DFT results

We ran optB88-vdW on rev-vdW-DF2 geometries on an ordered monolayer of the phosphonic acid C6H7O3P (R-PO(OH)2 → RPO3H* + ½ H2, R = phenyl) on pristine Ni(111) (3.85 molecules per nm², 2 per cell) (remark: not checked against measurements; uncertain by about 0.2 μB) and found that its coating-induced spin moment change of the ferromagnetic slab is 0.2 μB per molecule. When an ordered monolayer of the carboxylic acid C12H22O2 (R-COOH → RCOO* + ½ H2, R = undec-10-enyl) on bare Co(0001) (5.44 molecules per nm², 2 per cell) is calculated with optB88-vdW on rev-vdW-DF2 geometries (remark: not checked against measurements; uncertain by about 0.2 μB), the coating-induced spin moment change of the ferromagnetic slab is -0.1 μB per molecule.